Computed values

SnHfS2Se2 (P-3m1) (fixed SnPtS2Se2 cell) was studied in PBE+D3(BJ), where its DOS within ~0.2 eV of E_F equals 0.068 states/eV per atom.
Within PBE, fcc Ru is found to have a DOS within ~0.2 eV of E_F of 1.114 states/eV per atom, a ⟨v_F⟩ of 6.635 10⁵ m/s, a Hill shear modulus of 186.8 GPa, a modulus of elasticity (Hill average) of 465.6 GPa, a single-crystal elastic constant C11 of 471.1 GPa and a single-crystal elastic constant C12 of 223.4 GPa. As measured, Ru (P63/mmc) has a shear modulus of 172 GPa and a Young's modulus of 413.7 GPa (annealed).